Calculated properties

formula & case & method & remark & result & experiment \\
\hline
amorphous ZrO$_2$–largely disordered LaY interface, interfacial oxygen 7 nm⁻² & - & r2SCAN meta-GGA & a learned potential made the glass & separated-electrode WF 2.831 eV & - \\
Cr(110) bonded to Al$_2$O$_3$(11−20) (corundum type) & - & r2SCAN+rVV10 & this method failed a lab check: a work of adhesion's change between two substrates & work of separation W$_{sep}$ 2.24 J m⁻²; work of adhesion W$_{ad}$ (at most 2γ_metal) 2.24 J m⁻²; contact angle 107 ° & Cr on Al2O3: work of adhesion = 2.02 J/m² (single crystal, (0001) face, liquid metal) \\
Sm on ZnTe(001) & - & r2SCAN meta-GGA & - & interfacial energy σ -2.66 J m⁻² & - \\
Te$_2$O$_5$(10-1)/hexagonal MoTe$_2$(0001) & - & r2SCAN+rVV10 with HSE06 band edges & - & VBO (Te$_2$O$_5$ relative to MoTe$_2$) -2.88 eV; CBO (Te$_2$O$_5$ relative to MoTe$_2$) -0.75 eV & - \\
B_Si at the NiSi(001)/Si(001) interface & impurity sheet density 1.12×10¹⁴ cm⁻² & r2SCAN meta-GGA & another sort of site lies lower; an idealized interface; this method failed its lab check & n-type Schottky barrier height 0.68 eV; p-type Schottky barrier height 0.10 eV & - \\
crystalline Ag3Cu on amorphous ZrO2 with 4.5 O/nm² between them & - & r2SCAN meta-GGA & a learned potential made the glass; this method failed its lab check & WF_eff 5.767 eV & - \\
Rh(111) bonded to X1 oxyorthosilicate-structured La$_2$SiO$_5$(−101) & - & r2SCAN+rVV10 with HSE06 band edges & - & φ$_{Bn}$ 3.21 eV & - \\
In(101) bonded to anti-anatase-structured Mo$_2$N(101) & - & r2SCAN+rVV10 & - & work of separation W$_{sep}$ 2.03 J m⁻²; work of adhesion W$_{ad}$ (at most 2γ_metal) 1.03 J m⁻²; contact angle 0 °; equilibrium interface separation d$_{eq}$ 1.86 Å & - \\